lone Mo adatom at a step of Au(100) whose edge runs along a close-packed row
functional: transition-state theory on RPBE with r2SCAN+rVV10's prefactor
remark: the same calculation in r2SCAN+rVV10 missed its lab check on barriers; the adatom is metastable, as it's lower once it enters or rearranges the surface
periphery-diffusion hopping rate per path along the foot of the step at 25 °C: 130000 s⁻¹
periphery-diffusion hopping rate per path along the foot of the step at 100 °C: 4e+06 s⁻¹
periphery-diffusion hopping rate per path along the foot of the step at 250 °C: 2e+08 s⁻¹
periphery-diffusion hopping rate per path along the foot of the step at 400 °C: 1.8e+09 s⁻¹

a single Ni adatom at a B step (with a triangular microfacet) of Ag(111)
functional: transition-state theory on RPBE with r2SCAN+rVV10's prefactor
remark: the same calculation in r2SCAN+rVV10 missed its lab check on barriers
periphery-diffusion hopping rate per path along the foot of the step at 25 °C: 4.1e+07 s⁻¹
periphery-diffusion hopping rate per path along the foot of the step at 100 °C: 3.7e+08 s⁻¹
periphery-diffusion hopping rate per path along the foot of the step at 250 °C: 4.5e+09 s⁻¹
periphery-diffusion hopping rate per path along the foot of the step at 400 °C: 1.8e+10 s⁻¹